Relaxed structures from a DFT study of the reaction O-H* + SiH3(NiPr2) → O-SiH3* + HNiPr2 (first ligand exchange) on hydroxylated monoclinic ZrO2(-111), with 2.3 terminal OH, 2.3 bridging OH and 2.3 H2O per nm²

They can include metastable forms and reference structures, such as a clean host or a free molecule. Learned potentials proposed many of the starting structures, and made any amorphous part.

A slab (C6H41NO84SiZr36), relaxed in r2SCAN+rVV10 with the first 54 atoms held:
169
Lattice="11.9703 0 0 -4.9808 11.1149 0 0 0 30" pbc="T T F"
H 5.86 0.413 6.001
H 0.212 4.119 6
H 6.529 7.819 6
H 2.756 1.686 6.136
H 9.077 5.382 6.142
H 3.428 9.094 6.138
O 3.111 2.58 6.241
H 2.304 3.185 6.204
O -2.541 6.278 6.242
H 8.622 6.88 6.203
O 3.781 9.988 6.242
H 2.974 10.592 6.203
O 6.649 0.411 6.551
O 0.999 4.117 6.552
O 7.317 7.815 6.551
H 7.423 2.475 6.791
H 1.771 6.178 6.793
H -3.879 9.885 6.791
O 7.936 3.178 7.227
O 2.284 6.882 7.227
O -3.366 10.587 7.227
O 10.723 0.509 7.805
O 5.073 4.215 7.805
O -0.578 7.92 7.805
O 4.259 0.51 7.94
O -1.391 4.214 7.941
O 4.928 7.92 7.941
Zr 9.599 2.321 8.351
Zr 3.822 2.596 8.441
Zr 3.948 6.026 8.35
Zr -1.828 6.301 8.441
Zr -1.702 9.731 8.35
Zr 4.492 10.006 8.441
O 8.315 0.715 8.514
O 2.665 4.42 8.515
O -2.986 8.125 8.513
Zr 6.312 0.16 8.611
O 1.773 2 8.566
Zr 0.662 3.865 8.612
O 8.094 5.705 8.568
Zr 6.982 7.569 8.611
O 2.442 9.41 8.565
Zr 0.514 0.441 8.912
Zr 6.833 4.146 8.912
Zr 1.183 7.851 8.912
O 5.869 2.146 9.228
O 0.219 5.851 9.228
O 6.539 9.556 9.228
O -0.573 2.288 9.497
O 5.747 5.994 9.497
O 0.096 9.698 9.497
O 8.567 3.174 9.825
O 2.917 6.88 9.825
O -2.733 10.584 9.825
O 3.769 2.881 10.491
O -1.888 6.59 10.483
O 4.439 10.286 10.493
O 6.677 0.183 10.881
O 1.022 3.904 10.875
O 7.332 7.613 10.885
O 0.226 0.337 11.047
O 6.534 4.033 11.046
O 0.891 7.744 11.049
Zr 5.533 2.027 11.38
Zr -0.141 5.748 11.39
Zr 6.185 9.454 11.395
O 4.257 0.455 11.665
Zr -0.261 2.342 11.65
O -1.409 4.16 11.663
Zr 6.055 6.049 11.685
O 4.924 7.862 11.699
Zr 0.41 9.745 11.697
O 9.731 1.729 11.832
Zr 8.577 3.547 11.845
O 4.08 5.431 11.818
O -1.573 9.15 11.83
Zr -2.698 10.974 11.843
Zr 2.943 7.253 11.857
Zr 8.468 0.144 12.075
Zr 2.816 3.859 12.058
Zr -2.839 7.561 12.059
O 1.802 1.868 12.445
O 8.087 5.558 12.437
O 2.472 9.242 12.465
O 7.296 1.988 12.612
O 1.655 5.711 12.601
O -3.985 9.424 12.615
O -1.096 6.724 12.944
O 4.595 3.008 12.966
O 5.253 10.409 12.976
O -0.244 2.695 13.668
O 6.004 6.317 13.742
O 0.41 10.071 13.719
O 8.864 3.587 13.997
O -2.364 11.037 14.029
O 3.29 7.237 14.088
O 8.13 0.038 14.2
O 2.518 3.794 14.215
O -3.228 7.435 14.195
Zr 1.495 1.769 14.571
Zr 7.793 5.437 14.581
Zr 2.16 9.149 14.602
O -0.013 5.157 14.82
Zr -3.604 9.448 14.818
O 0.255 0.205 14.866
Zr 7.666 1.974 14.912
Zr 1.938 5.726 14.855
O 0.897 7.572 14.924
O 5.645 1.429 14.97
Zr 4.556 3.214 14.967
Zr -1.176 6.994 14.98
O 6.37 8.905 15.005
Zr 5.188 10.742 15.009
Zr -1.298 3.577 15.124
O 6.577 3.826 15.137
Zr 5.096 7.368 15.272
Zr -0.617 10.95 15.285
O -1.596 8.999 15.426
O 9.749 1.69 15.519
O 3.256 1.756 15.679
O -2.383 5.37 15.656
O 3.957 9.149 15.672
O 4.115 5.288 15.772
O 6.872 6.487 16.17
O 1.14 10.096 16.239
O 0.385 2.75 16.25
H 0.871 3.491 16.665
H 1.656 10.833 16.658
O 7.452 1.276 16.85
O 1.476 5.398 16.874
O -3.752 9.733 16.971
H 6.768 6.021 17.058
H 4.688 3.633 17.234
H 0.239 6.367 17.233
O -0.552 6.996 17.209
H 6.797 10.426 17.229
O 5.901 10.899 17.209
H 11.11 0.725 17.253
H 8.28 1.182 17.33
H 4.619 6.84 17.311
Si 4.575 5.187 17.433
H -0.185 7.879 17.354
H -2.362 10.385 17.354
O -1.466 10.863 17.419
H -3.751 8.899 17.455
H 2.156 5.398 17.565
H 3.3 0.661 17.651
H 6.682 3.401 17.691
H 8.712 4.83 17.9
H 3.405 5.181 18.359
N 6.071 5.25 18.392
H 6.372 8.076 18.393
C 6.826 3.988 18.597
H 8.848 3.269 18.727
C 8.328 4.231 18.729
H 7.923 7.239 18.653
C 6.96 7.493 19.105
C 6.219 6.222 19.517
H 5.22 2.958 19.619
H 4.243 7.145 19.607
H 8.594 4.735 19.662
H 6.804 2.196 19.799
C 6.285 3.156 19.755
H 7.145 8.12 19.98
C 4.919 6.567 20.239
H 6.851 5.717 20.252
H 4.4 5.667 20.57
H 6.42 3.655 20.719
H 5.146 7.173 21.119

A slab (C6H41NO84SiZr36), relaxed in r2SCAN+rVV10 with the first 54 atoms held:
169
Lattice="11.9703 0 0 -4.9808 11.1149 0 0 0 30" pbc="T T F"
H 5.86 0.413 6.001
H 0.212 4.119 6
H 6.529 7.819 6
H 2.756 1.686 6.136
H 9.077 5.382 6.142
H 3.428 9.094 6.138
O 3.111 2.58 6.241
H 2.304 3.185 6.204
O -2.541 6.278 6.242
H 8.622 6.88 6.203
O 3.781 9.988 6.242
H 2.974 10.592 6.203
O 6.649 0.411 6.551
O 0.999 4.117 6.552
O 7.317 7.815 6.551
H 7.423 2.475 6.791
H 1.771 6.178 6.793
H -3.879 9.885 6.791
O 7.936 3.178 7.227
O 2.284 6.882 7.227
O -3.366 10.587 7.227
O 10.723 0.509 7.805
O 5.073 4.215 7.805
O -0.578 7.92 7.805
O 4.259 0.51 7.94
O -1.391 4.214 7.941
O 4.928 7.92 7.941
Zr 9.599 2.321 8.351
Zr 3.822 2.596 8.441
Zr 3.948 6.026 8.35
Zr -1.828 6.301 8.441
Zr -1.702 9.731 8.35
Zr 4.492 10.006 8.441
O 8.315 0.715 8.514
O 2.665 4.42 8.515
O -2.986 8.125 8.513
Zr 6.312 0.16 8.611
O 1.773 2 8.566
Zr 0.662 3.865 8.612
O 8.094 5.705 8.568
Zr 6.982 7.569 8.611
O 2.442 9.41 8.565
Zr 0.514 0.441 8.912
Zr 6.833 4.146 8.912
Zr 1.183 7.851 8.912
O 5.869 2.146 9.228
O 0.219 5.851 9.228
O 6.539 9.556 9.228
O -0.573 2.288 9.497
O 5.747 5.994 9.497
O 0.096 9.698 9.497
O 8.567 3.174 9.825
O 2.917 6.88 9.825
O -2.733 10.584 9.825
O 3.767 2.876 10.492
O -1.889 6.589 10.482
O 4.438 10.28 10.495
O 6.676 0.182 10.881
O 1.022 3.902 10.876
O 7.33 7.613 10.885
O 0.227 0.338 11.047
O 6.534 4.031 11.045
O 0.891 7.744 11.048
Zr 5.533 2.025 11.38
Zr -0.141 5.748 11.389
Zr 6.185 9.454 11.397
O 4.257 0.455 11.671
Zr -0.261 2.341 11.653
O -1.407 4.159 11.666
Zr 6.055 6.045 11.683
O 4.926 7.861 11.711
Zr 0.409 9.745 11.698
O 9.73 1.729 11.824
Zr 8.579 3.546 11.845
O 4.078 5.43 11.811
O -1.574 9.151 11.829
Zr -2.699 10.976 11.845
Zr 2.943 7.252 11.855
Zr 8.468 0.144 12.076
Zr 2.816 3.856 12.06
Zr -2.839 7.562 12.058
O 8.089 5.558 12.433
O 1.799 1.866 12.455
O 2.469 9.24 12.465
O 7.297 1.986 12.613
O 1.655 5.712 12.599
O -3.985 9.427 12.615
O -1.095 6.729 12.94
O 4.6 3.009 12.966
O 5.26 10.424 12.977
O -0.254 2.673 13.673
O 5.999 6.285 13.739
O 0.405 10.07 13.722
O 8.864 3.588 13.996
O -2.383 11.033 14.037
O 3.288 7.236 14.085
O 8.126 0.029 14.198
O 2.521 3.796 14.215
O -3.227 7.428 14.193
Zr 1.485 1.768 14.589
Zr 7.798 5.429 14.577
Zr 2.158 9.15 14.602
O -0.015 5.16 14.805
Zr -3.611 9.44 14.823
Zr 7.668 1.971 14.906
Zr 1.933 5.726 14.85
O 0.895 7.574 14.923
O 6.362 8.882 14.944
O 0.25 0.197 14.956
O 5.646 1.425 14.976
Zr 4.559 3.213 14.966
Zr -1.178 6.99 14.977
Zr 5.195 10.751 15.011
Zr -1.292 3.568 15.138
O 6.581 3.822 15.146
Zr 5.096 7.358 15.254
Zr -0.624 10.948 15.285
O -1.6 8.995 15.427
O 9.748 1.683 15.496
O 3.259 1.756 15.673
O -2.379 5.364 15.659
O 3.952 9.143 15.685
O 4.12 5.29 15.776
O 0.419 2.799 16.227
O 6.879 6.491 16.165
O 1.134 10.097 16.244
H 0.897 3.546 16.639
H 1.655 10.834 16.656
O 7.478 1.263 16.846
O 1.476 5.412 16.871
H 6.775 6.016 17.044
O -3.773 9.673 16.98
H 4.666 3.627 17.237
H 0.235 6.377 17.234
O -0.557 7.004 17.209
O 5.77 10.58 17.245
H 8.325 1.207 17.302
H 4.639 6.847 17.312
H -0.19 7.889 17.341
H 6.733 10.259 17.258
Si 4.576 5.182 17.435
H -3.692 8.83 17.443
H -2.393 10.376 17.351
O -1.505 10.868 17.41
H 3.247 0.664 17.634
H 2.155 5.407 17.563
H 5.24 9.872 17.629
H 6.669 3.378 17.662
H 8.707 4.79 17.876
H 3.406 5.201 18.361
N 6.072 5.221 18.392
H 6.474 8 18.389
C 6.821 3.951 18.575
H 8.842 3.22 18.686
C 8.325 4.184 18.701
H 7.993 7.143 18.706
C 7.026 7.421 19.132
C 6.239 6.173 19.529
H 5.216 2.913 19.591
H 8.6 4.677 19.637
H 4.286 7.148 19.608
C 6.283 3.105 19.724
H 6.798 2.143 19.75
H 7.201 8.057 20.003
C 4.945 6.553 20.243
H 6.847 5.643 20.266
H 4.399 5.667 20.567
H 6.426 3.589 20.694
H 5.182 7.15 21.127

A slab (C6H41NO84SiZr36), relaxed in r2SCAN+rVV10 with the first 54 atoms held:
169
Lattice="11.9703 0 0 -4.9808 11.1149 0 0 0 30" pbc="T T F"
H 5.86 0.413 6.001
H 0.212 4.119 6
H 6.529 7.819 6
H 2.756 1.686 6.136
H 9.077 5.382 6.142
H 3.428 9.094 6.138
O 3.111 2.58 6.241
H 2.304 3.185 6.204
O -2.541 6.278 6.242
H 8.622 6.88 6.203
O 3.781 9.988 6.242
H 2.974 10.592 6.203
O 6.649 0.411 6.551
O 0.999 4.117 6.552
O 7.317 7.815 6.551
H 7.423 2.475 6.791
H 1.771 6.178 6.793
H -3.879 9.885 6.791
O 7.936 3.178 7.227
O 2.284 6.882 7.227
O -3.366 10.587 7.227
O 10.723 0.509 7.805
O 5.073 4.215 7.805
O -0.578 7.92 7.805
O 4.259 0.51 7.94
O -1.391 4.214 7.941
O 4.928 7.92 7.941
Zr 9.599 2.321 8.351
Zr 3.822 2.596 8.441
Zr 3.948 6.026 8.35
Zr -1.828 6.301 8.441
Zr -1.702 9.731 8.35
Zr 4.492 10.006 8.441
O 8.315 0.715 8.514
O 2.665 4.42 8.515
O -2.986 8.125 8.513
Zr 6.312 0.16 8.611
O 1.773 2 8.566
Zr 0.662 3.865 8.612
O 8.094 5.705 8.568
Zr 6.982 7.569 8.611
O 2.442 9.41 8.565
Zr 0.514 0.441 8.912
Zr 6.833 4.146 8.912
Zr 1.183 7.851 8.912
O 5.869 2.146 9.228
O 0.219 5.851 9.228
O 6.539 9.556 9.228
O -0.573 2.288 9.497
O 5.747 5.994 9.497
O 0.096 9.698 9.497
O 8.567 3.174 9.825
O 2.917 6.88 9.825
O -2.733 10.584 9.825
O 3.768 2.879 10.492
O -1.888 6.59 10.483
O 4.439 10.284 10.493
O 6.677 0.183 10.881
O 1.021 3.903 10.875
O 7.332 7.613 10.885
O 0.226 0.337 11.047
O 6.533 4.032 11.046
O 0.891 7.744 11.049
Zr 5.533 2.026 11.38
Zr -0.14 5.748 11.39
Zr 6.185 9.454 11.395
O 4.257 0.455 11.667
Zr -0.262 2.341 11.651
O -1.409 4.16 11.663
Zr 6.055 6.048 11.683
O 4.924 7.862 11.703
Zr 0.41 9.745 11.697
O 9.731 1.73 11.831
Zr 8.577 3.548 11.845
O 4.078 5.431 11.815
O -1.572 9.149 11.83
Zr -2.698 10.974 11.844
Zr 2.942 7.252 11.857
Zr 8.468 0.144 12.074
Zr 2.814 3.859 12.058
Zr -2.838 7.56 12.059
O 1.801 1.867 12.446
O 8.088 5.558 12.435
O 2.471 9.242 12.465
O 7.295 1.989 12.613
O 1.654 5.711 12.603
O -3.984 9.424 12.615
O -1.095 6.721 12.947
O 4.595 3.009 12.967
O 5.254 10.415 12.973
O -0.245 2.694 13.67
O 6.001 6.306 13.738
O 0.408 10.071 13.72
O 8.863 3.587 13.998
O -2.365 11.036 14.031
O 3.288 7.236 14.087
O 8.129 0.039 14.198
O 2.516 3.794 14.215
O -3.226 7.434 14.193
Zr 1.494 1.768 14.573
Zr 7.794 5.438 14.579
Zr 2.159 9.149 14.602
O -0.01 5.156 14.831
Zr -3.605 9.446 14.819
O 0.256 0.204 14.874
Zr 7.665 1.974 14.911
Zr 1.94 5.725 14.86
O 0.897 7.57 14.927
O 5.644 1.429 14.971
Zr 4.554 3.214 14.965
Zr -1.175 6.992 14.983
O 6.367 8.907 14.986
Zr 5.186 10.742 15.006
Zr -1.299 3.576 15.128
O 6.575 3.829 15.144
Zr 5.101 7.371 15.263
Zr -0.618 10.948 15.287
O -1.597 8.997 15.43
O 9.747 1.69 15.52
O 3.256 1.756 15.678
O -2.384 5.368 15.661
O 3.957 9.15 15.666
O 4.112 5.286 15.77
O 6.888 6.509 16.158
O 1.138 10.096 16.239
O 0.385 2.749 16.252
H 0.873 3.487 16.669
H 1.657 10.836 16.654
O 7.454 1.262 16.846
O 1.489 5.396 16.884
H 6.771 6 17.028
O -3.769 9.709 16.976
H 0.242 6.363 17.236
O -0.55 6.99 17.211
H 6.781 10.405 17.231
O 5.892 10.89 17.209
H 11.114 0.713 17.255
H 8.285 1.159 17.319
H 4.648 3.645 17.259
H 4.644 6.847 17.281
Si 4.583 5.199 17.429
H -0.185 7.874 17.361
H -2.375 10.372 17.356
O -1.484 10.858 17.417
H -3.76 8.876 17.464
H 6.708 3.439 17.623
H 2.16 5.414 17.581
H 3.278 0.652 17.656
H 8.788 4.752 18.104
N 6.117 5.26 18.346
H 8.049 7.096 18.326
H 3.451 5.268 18.409
C 6.805 3.964 18.573
H 8.752 3.097 18.738
C 8.304 4.091 18.827
H 5.534 7.12 18.965
C 6.245 6.369 19.323
C 7.618 7.062 19.329
H 6.521 2.034 19.466
H 5.07 3.036 19.505
C 6.156 3.052 19.617
H 7.503 8.084 19.7
H 8.528 4.452 19.832
H 8.337 6.56 19.974
H 6.39 3.348 20.64
C 5.83 6.018 20.75
H 4.868 5.505 20.771
H 6.572 5.386 21.239
H 5.742 6.934 21.338

A slab (C6H41NO84SiZr36), relaxed in r2SCAN+rVV10 with the first 54 atoms held:
169
Lattice="11.9703 0 0 -4.9808 11.1149 0 0 0 30" pbc="T T F"
H 5.86 0.413 6.001
H 0.212 4.119 6
H 6.529 7.819 6
H 2.756 1.686 6.136
H 9.077 5.382 6.142
H 3.428 9.094 6.138
O 3.111 2.58 6.241
H 2.304 3.185 6.204
O -2.541 6.278 6.242
H 8.622 6.88 6.203
O 3.781 9.988 6.242
H 2.974 10.592 6.203
O 6.649 0.411 6.551
O 0.999 4.117 6.552
O 7.317 7.815 6.551
H 7.423 2.475 6.791
H 1.771 6.178 6.792
H -3.879 9.885 6.791
O 7.936 3.178 7.227
O 2.284 6.882 7.227
O -3.366 10.587 7.227
O 10.723 0.509 7.805
O 5.073 4.215 7.805
O -0.578 7.92 7.805
O 4.259 0.51 7.94
O -1.391 4.214 7.941
O 4.928 7.92 7.941
Zr 9.599 2.321 8.351
Zr 3.822 2.596 8.441
Zr 3.948 6.026 8.35
Zr -1.828 6.301 8.441
Zr -1.702 9.731 8.35
Zr 4.492 10.006 8.441
O 8.315 0.715 8.514
O 2.665 4.42 8.515
O -2.986 8.125 8.513
Zr 6.312 0.16 8.612
O 1.773 2 8.566
Zr 0.662 3.864 8.612
O 8.094 5.704 8.568
Zr 6.982 7.569 8.612
O 2.442 9.41 8.565
Zr 0.514 0.441 8.912
Zr 6.834 4.146 8.912
Zr 1.183 7.85 8.912
O 5.869 2.146 9.228
O 0.219 5.851 9.228
O 6.539 9.556 9.228
O -0.573 2.288 9.497
O 5.747 5.994 9.497
O 0.096 9.698 9.497
O 8.567 3.174 9.825
O 2.917 6.88 9.825
O -2.733 10.584 9.825
O 3.772 2.894 10.494
O -1.879 6.597 10.492
O 4.441 10.305 10.493
O 6.674 0.199 10.879
O 1.023 3.902 10.882
O 7.344 7.608 10.878
O 0.221 0.337 11.05
O 6.541 4.038 11.048
O 0.89 7.743 11.047
Zr 5.518 2.042 11.399
Zr -0.133 5.746 11.399
Zr 6.187 9.453 11.4
O 4.25 0.457 11.656
Zr -0.258 2.347 11.678
O -1.401 4.162 11.662
Zr 6.064 6.048 11.658
O 4.918 7.867 11.656
Zr 0.413 9.754 11.659
O 9.736 1.735 11.844
Zr 8.592 3.555 11.847
O 4.086 5.438 11.84
Zr 2.938 7.26 11.843
O -1.564 9.146 11.839
Zr -2.713 10.968 11.845
Zr 8.47 0.147 12.076
Zr 2.82 3.852 12.078
Zr -2.831 7.561 12.073
O 1.789 1.86 12.45
O 8.11 5.562 12.445
O 2.456 9.266 12.444
O 7.312 1.999 12.612
O 1.658 5.702 12.612
O -3.992 9.411 12.609
O 4.569 2.997 12.987
O -1.08 6.706 12.982
O 5.237 10.411 12.984
O -0.251 2.695 13.712
O 6.071 6.405 13.685
O 0.419 10.11 13.689
O 8.921 3.614 14.018
O 3.261 7.312 13.999
O -2.387 11.018 14.001
O 8.104 0.032 14.231
O 2.469 3.749 14.238
O -3.184 7.462 14.224
Zr 1.499 1.75 14.59
Zr 7.819 5.46 14.582
Zr 2.172 9.159 14.585
Zr 7.68 2.02 14.858
O 6.569 3.893 14.926
Zr 2.024 5.729 14.862
O 0.915 7.598 14.924
Zr -3.631 9.432 14.866
O 0.254 0.18 14.955
O 5.673 1.468 14.972
Zr 4.519 3.3 15.028
O 0.014 5.173 14.983
Zr -1.134 7.016 15.02
O 6.335 8.872 14.952
Zr 5.183 10.707 15.028
Zr -1.279 3.59 15.212
Zr 5.047 7.285 15.158
Zr -0.602 10.991 15.161
O 9.727 1.639 15.513
O 4.074 5.38 15.547
O -1.582 9.091 15.558
O 3.269 1.689 15.692
O -2.392 5.43 15.677
O 3.929 9.091 15.693
O 0.448 2.729 16.277
O 6.717 6.432 16.27
O 1.068 10.128 16.277
H 0.969 3.441 16.688
H 7.234 7.145 16.692
H 1.588 10.828 16.707
O 7.362 1.781 16.928
O 1.704 5.505 16.93
O -3.979 9.106 16.926
O 5.243 3.337 17.244
O -0.414 7.035 17.246
H 6.05 2.737 17.272
H 5.601 4.235 17.304
H 0.403 6.443 17.269
H -0.069 7.937 17.323
H 6.68 10.066 17.279
O 5.88 10.675 17.252
H 11.221 0.448 17.385
H 8.178 1.775 17.438
H 9.986 3.504 17.384
H 2.502 5.501 17.466
H -3.181 9.098 17.463
H 9.206 5.964 18.171
H -0.154 4.39 18.604
Si -1.304 3.473 18.738
H 7.673 5.263 18.689
H -0.895 2.064 18.941
C 8.509 5.886 19.011
H 8.127 6.889 19.219
H 7.196 2.742 19.378
H -0.87 6.271 19.904
N 9.615 3.899 20.011
C 9.193 5.295 20.24
H 9.286 1.899 20.399
C 7.383 2.853 20.447
C 8.88 2.855 20.747
C -1.612 6.167 20.697
H 6.905 3.775 20.783
H -1.966 7.17 20.949
H 6.894 2.024 20.963
H 8.462 5.266 21.053
H -1.126 5.738 21.575
C 9.151 2.943 22.248
H 10.222 2.895 22.448
H 8.767 3.875 22.668
H 8.659 2.12 22.772

A slab (H26O84SiZr36), relaxed in r2SCAN+rVV10 with the first 54 atoms held:
147
Lattice="11.9703 0 0 -4.9808 11.1149 0 0 0 30" pbc="T T F"
H 5.86 0.413 6.001
H 0.212 4.119 6
H 6.529 7.819 6
H 2.756 1.686 6.136
H 9.077 5.382 6.142
H 3.428 9.094 6.138
O 3.111 2.58 6.241
H 2.304 3.185 6.204
O -2.541 6.278 6.242
H 8.622 6.88 6.203
O 3.781 9.988 6.242
H 2.974 10.592 6.203
O 6.649 0.411 6.551
O 0.999 4.117 6.552
O 7.317 7.815 6.551
H 7.423 2.475 6.791
H 1.771 6.178 6.793
H -3.879 9.885 6.791
O 7.936 3.178 7.227
O 2.284 6.882 7.227
O -3.366 10.587 7.227
O 10.723 0.509 7.805
O 5.073 4.215 7.805
O -0.578 7.92 7.805
O 4.259 0.51 7.94
O -1.391 4.214 7.941
O 4.928 7.92 7.941
Zr 9.599 2.321 8.351
Zr 3.822 2.596 8.441
Zr 3.948 6.026 8.35
Zr -1.828 6.301 8.441
Zr -1.702 9.731 8.35
Zr 4.492 10.006 8.441
O 8.315 0.715 8.514
O 2.665 4.42 8.515
O -2.986 8.125 8.513
Zr 6.312 0.16 8.611
O 1.773 2 8.566
Zr 0.662 3.865 8.612
O 8.094 5.705 8.568
Zr 6.982 7.569 8.611
O 2.442 9.41 8.565
Zr 0.514 0.441 8.912
Zr 6.833 4.146 8.912
Zr 1.183 7.851 8.912
O 5.869 2.146 9.228
O 0.219 5.851 9.228
O 6.539 9.556 9.228
O -0.573 2.288 9.497
O 5.747 5.994 9.497
O 0.096 9.698 9.497
O 8.567 3.174 9.825
O 2.917 6.88 9.825
O -2.733 10.584 9.825
O 3.781 2.908 10.494
O -1.875 6.61 10.488
O 4.443 10.316 10.494
O 6.68 0.207 10.88
O 1.027 3.903 10.881
O 7.346 7.614 10.874
O 0.22 0.339 11.05
O 0.89 7.748 11.047
O 6.541 4.036 11.053
Zr 5.52 2.042 11.399
Zr -0.132 5.749 11.398
Zr 6.185 9.455 11.397
O 4.245 0.455 11.614
O -1.404 4.163 11.643
O 4.913 7.867 11.63
Zr -0.259 2.351 11.677
Zr 6.066 6.052 11.656
Zr 0.412 9.762 11.656
Zr 8.592 3.56 11.848
Zr 2.939 7.262 11.841
Zr -2.713 10.976 11.844
O 9.735 1.738 11.853
O 4.096 5.431 11.867
O -1.555 9.151 11.863
Zr 8.471 0.152 12.085
Zr 2.819 3.847 12.078
Zr -2.83 7.566 12.069
O 1.785 1.865 12.444
O 8.116 5.57 12.434
O 2.454 9.272 12.439
O 7.313 2.001 12.631
O 1.661 5.703 12.604
O -3.99 9.418 12.605
O 4.545 2.921 13.003
O -1.09 6.693 12.977
O 5.227 10.398 12.986
O -0.245 2.721 13.708
O 6.096 6.467 13.669
O 0.453 10.205 13.687
O 8.942 3.63 14.013
O 3.272 7.328 13.988
O -2.368 11.038 13.995
O 2.475 3.764 14.238
O -3.177 7.474 14.223
O 8.104 0.051 14.255
Zr 1.508 1.765 14.586
Zr 7.825 5.474 14.568
Zr 2.184 9.166 14.57
O 6.532 3.922 14.749
O 0.908 7.61 14.847
O 0.262 0.19 14.927
Zr 7.698 2.062 14.856
Zr 2.025 5.743 14.854
Zr -3.62 9.449 14.858
Zr 4.531 3.326 15.033
O 0.02 5.187 14.992
Zr -1.135 7.026 15.017
O 6.348 8.883 14.969
Zr 5.196 10.714 15.031
Zr 5.054 7.303 15.148
O 5.745 1.489 15.193
Zr -1.263 3.607 15.219
Zr -0.594 11.005 15.172
O 9.746 1.63 15.498
O 4.076 5.401 15.523
O -1.569 9.119 15.533
O 3.283 1.7 15.681
O -2.39 5.44 15.671
O 3.924 9.097 15.691
O 0.453 2.722 16.264
O 6.705 6.403 16.268
O 1.031 10.018 16.296
H 0.957 3.404 16.737
H 7.228 7.093 16.714
O 7.678 2.568 16.923
O 1.712 5.576 16.924
O -3.951 9.133 16.917
H 1.568 10.59 16.855
H 6.18 3.151 17.225
O 5.272 3.574 17.204
H 5.454 4.525 17.231
O -0.395 7.118 17.206
H -0.03 8.015 17.245
O 5.888 10.62 17.237
H 0.407 6.511 17.262
H 6.716 10.043 17.259
H 10.058 3.518 17.429
H 11.164 0.396 17.468
H 2.503 5.581 17.47
H -3.161 9.129 17.465
Si 8.877 2.757 17.989
H 9.436 1.49 18.517
H 8.42 3.603 19.121

A slab (H26O84SiZr36), relaxed in r2SCAN+rVV10 with the first 54 atoms held:
147
Lattice="11.9703 0 0 -4.9808 11.1149 0 0 0 30" pbc="T T F"
H 5.86 0.413 6.001
H 0.212 4.119 6
H 6.529 7.819 6
H 2.756 1.686 6.136
H 9.077 5.382 6.142
H 3.428 9.094 6.138
O 3.111 2.58 6.241
H 2.304 3.185 6.204
O -2.541 6.278 6.242
H 8.622 6.88 6.203
O 3.781 9.988 6.242
H 2.974 10.592 6.203
O 6.649 0.411 6.551
O 0.999 4.117 6.552
O 7.317 7.815 6.551
H 7.423 2.475 6.791
H 1.771 6.178 6.793
H -3.879 9.885 6.791
O 7.936 3.178 7.227
O 2.284 6.882 7.227
O -3.366 10.587 7.227
O 10.723 0.509 7.805
O 5.073 4.215 7.805
O -0.578 7.92 7.805
O 4.259 0.51 7.94
O -1.391 4.214 7.941
O 4.928 7.92 7.941
Zr 9.599 2.321 8.351
Zr 3.822 2.596 8.441
Zr 3.948 6.026 8.35
Zr -1.828 6.301 8.441
Zr -1.702 9.731 8.35
Zr 4.492 10.006 8.441
O 8.315 0.715 8.514
O 2.665 4.42 8.515
O -2.986 8.125 8.513
Zr 6.312 0.16 8.611
O 1.773 2 8.566
Zr 0.662 3.865 8.612
O 8.094 5.705 8.568
Zr 6.982 7.569 8.611
O 2.442 9.41 8.565
Zr 0.514 0.441 8.912
Zr 6.833 4.146 8.912
Zr 1.183 7.851 8.912
O 5.869 2.146 9.228
O 0.219 5.851 9.228
O 6.539 9.556 9.228
O -0.573 2.288 9.497
O 5.747 5.994 9.497
O 0.096 9.698 9.497
O 8.567 3.174 9.825
O 2.917 6.88 9.825
O -2.733 10.584 9.825
O 3.778 2.902 10.494
O -1.875 6.607 10.488
O 4.441 10.311 10.496
O 6.678 0.205 10.88
O 1.027 3.901 10.883
O 7.344 7.615 10.874
O 0.22 0.338 11.05
O 0.891 7.747 11.046
O 6.54 4.034 11.051
Zr 5.52 2.04 11.398
Zr -0.132 5.749 11.398
Zr 6.184 9.455 11.399
O 4.245 0.454 11.625
O -1.401 4.163 11.65
O 4.914 7.867 11.64
Zr -0.26 2.349 11.68
Zr 6.066 6.049 11.653
Zr 0.411 9.76 11.657
O 9.733 1.737 11.846
Zr 8.593 3.559 11.848
Zr 2.939 7.262 11.84
Zr -2.713 10.977 11.844
O 4.093 5.431 11.861
O -1.557 9.151 11.858
Zr 8.47 0.151 12.088
Zr 2.819 3.846 12.079
Zr -2.829 7.565 12.067
O 8.117 5.568 12.43
O 2.453 9.271 12.442
O 1.782 1.863 12.452
O 7.312 1.997 12.628
O 1.662 5.705 12.605
O -3.99 9.419 12.607
O 4.549 2.928 13.001
O -1.085 6.702 12.974
O 5.231 10.41 12.991
O -0.256 2.697 13.713
O 6.089 6.438 13.666
O 0.445 10.187 13.69
O 8.937 3.63 14.012
O 3.269 7.333 13.992
O -2.385 11.032 14
O 2.472 3.761 14.235
O -3.178 7.465 14.218
O 8.098 0.041 14.257
Zr 1.497 1.764 14.601
Zr 7.825 5.467 14.567
Zr 2.182 9.166 14.577
O 6.534 3.915 14.765
Zr 7.694 2.057 14.853
Zr 2.02 5.74 14.852
O 0.909 7.61 14.866
O 6.342 8.865 14.919
Zr -3.627 9.438 14.855
O 0.259 0.176 14.998
Zr 4.527 3.321 15.033
O 0.013 5.188 14.97
Zr -1.138 7.02 15.016
Zr 5.207 10.721 15.037
Zr 5.055 7.294 15.135
O 5.735 1.479 15.175
Zr -1.264 3.602 15.228
Zr -0.604 11 15.169
O 9.737 1.629 15.475
O 4.071 5.397 15.525
O -1.579 9.114 15.54
O 3.279 1.698 15.68
O -2.39 5.434 15.675
O 3.922 9.096 15.722
O 0.47 2.766 16.245
O 6.703 6.41 16.264
O 1.027 10.029 16.301
H 0.967 3.454 16.717
H 7.235 7.112 16.687
H 1.551 10.643 16.828
O 7.663 2.507 16.928
O 1.699 5.543 16.92
O -3.974 9.045 16.906
H 6.174 3.119 17.229
O 5.273 3.557 17.207
H 5.471 4.505 17.233
O -0.405 7.1 17.212
H 0.394 6.491 17.266
H -0.039 7.996 17.255
H 6.713 9.933 17.254
O 5.844 10.455 17.253
H 10.045 3.459 17.424
H 2.491 5.529 17.465
H -3.188 9.063 17.46
H 5.202 9.904 17.711
Si 8.881 2.67 17.982
H 9.439 1.39 18.473
H 8.429 3.496 19.133
